First-principles data

Calculations on NbSn4S6Se4 (P3m1) with HSE06+D3(BJ) yield a formation energy per atom of -0.6 eV atom⁻¹.
With rVV10, we obtain for triclinic C16H22Br6F2N2Pb (P-1, No. 2) a formation energy per atom of -0.4 eV atom⁻¹.
Calculations on Zr3SnN (Cmcm) with DFT (LDA) (remark: doubtful: it includes the strain energy of another functional's geometry) yield a formation energy per atom of -1.3 eV atom⁻¹.
With DFT (PBEsol), we obtain for tetragonal NiAg2Sr2O2Se2 (I4/mmm, No. 139) a formation energy per atom of -1.3 eV atom⁻¹.
With DFT (PBEsol), we obtain for tetragonal Al4NiRhRu2 (P4mm, No. 99) a formation energy per atom of -0.8 eV atom⁻¹.
Calculations on trigonal Zr6O2N (P-31m, No. 162) with OFR2 yield a formation energy per atom of -1.7 eV atom⁻¹.
With DFT (LDA), we obtain for rhombohedral Mo3NbTa2 (R-3m, No. 166) a formation energy per atom of 0.1 eV atom⁻¹.
With DFT (PBEsol), we obtain for monoclinic Cd6STe5 (C2/m, No. 12) a formation energy per atom of -0.3 eV atom⁻¹.
With DFT (r2SCAN), we obtain for monoclinic InHgAgTe3 (Cm, No. 8) a formation energy per atom of -0.3 eV atom⁻¹.
Calculations on tetragonal Sc4CP2 (I4/mmm, No. 139) with DFT (r2SCAN) yield a formation energy per atom of -1.1 eV atom⁻¹.
With hybrid DFT (HSE06), we obtain for tetragonal Hg2MgS2Se (I4mm, No. 107) (remark: doubtful: it includes the strain energy of another functional's geometry) a formation energy per atom of -0.5 eV atom⁻¹.
Calculations on NaAuH2S2 (Pm) with DFT (PBEsol) yield a formation energy per atom of -0.3 eV atom⁻¹.
Calculations on orthorhombic Cu4Ag3InCo2 (Amm2, No. 38) with r2SCAN+rVV10 (remark: doubtful: it includes the strain energy of another functional's geometry) yield a formation energy per atom of 0.1 eV atom⁻¹.
With PET-OMat-S (machine-learned potential), we obtain for Li4NiN2 (Immm) (remark: not the ground state) a formation energy per atom of -0.3 eV atom⁻¹.
Calculations on tetragonal In3FeMn2 (P4/mmm, No. 123) with DFT (r2SCAN) (remark: doubtful: it includes the strain energy of another functional's geometry) yield a formation energy per atom of 0.1 eV atom⁻¹.
Calculations on tetragonal Ga7CdBa2 (P-4m2, No. 115) with DFT (r2SCAN) yield a formation energy per atom of -0.5 eV atom⁻¹.
Calculations on NbSnSSe3 (Cm) with rev-vdW-DF2 yield a formation energy per atom of -0.6 eV atom⁻¹.
Calculations on orthorhombic InMgH5 (Immm, No. 71) with RPA@r2SCAN yield a formation energy per atom of 0.2 eV atom⁻¹.
Calculations on Zr2TiHfS8 (P-3m1) with r2SCAN+rVV10 yield a formation energy per atom of -1.8 eV atom⁻¹.
With DFT (PBEsol), we obtain for tetragonal Co7Fe (P4/mmm, No. 123) a formation energy per atom of 0.0 eV atom⁻¹.
With RPA@r2SCAN, we obtain for hexagonal Ni3CoSi2 (P-6m2, No. 187) a formation energy per atom of -0.3 eV atom⁻¹.
Calculations on CdMnO3 (I4/mcm) with optPBE-vdW (remark: not the ground state) yield a formation energy per atom of -1.6 eV atom⁻¹.
With MACE-MPA-0 (machine-learned potential), we obtain for tetragonal MnLi2Cl4 (I-42m, No. 121) a formation energy per atom of -1.6 eV atom⁻¹.
With DFT (LDA), we obtain for Hf3SSe5 (P31m) a formation energy per atom of -1.4 eV atom⁻¹.
Calculations on orthorhombic Ni3GeS4 (Pmm2, No. 25) with SevenNet-l3i5 (machine-learned potential) yield a formation energy per atom of -0.3 eV atom⁻¹.
Calculations on hexagonal TaU2 (P6/mmm, No. 191) with hybrid DFT (HSE06) yield a formation energy per atom of 0.0 eV atom⁻¹.
Calculations on monoclinic PbGeBr4 (C2, No. 5) with optB88-vdW (remark: doubtful: it includes the strain energy of another functional's geometry) yield a formation energy per atom of -1.0 eV atom⁻¹.
With DFT (r2SCAN), we obtain for triclinic Cu4Mg4ScCa (P-1, No. 2) (remark: doubtful: it includes the strain energy of another functional's geometry) a formation energy per atom of -0.1 eV atom⁻¹.
With hybrid DFT (HSE06), we obtain for tetragonal Ca2SrBaTe8 (P422, No. 89) a formation energy per atom of -1.3 eV atom⁻¹.
With PET-OMat-S (machine-learned potential), we obtain for hexagonal SnAlBa6Sb (P-6, No. 174) a formation energy per atom of -0.5 eV atom⁻¹.
With DFT (PBEsol), we obtain for Ta2Mo4C3 (C2/m) (C2/m order with 39% unlike pairs) a formation energy per atom of -0.3 eV atom⁻¹.
With hybrid DFT (HSE06), we obtain for trigonal Ga6N2P3As (P3m1, No. 156) (remark: doubtful: it includes the strain energy of another functional's geometry) a formation energy per atom of -0.3 eV atom⁻¹.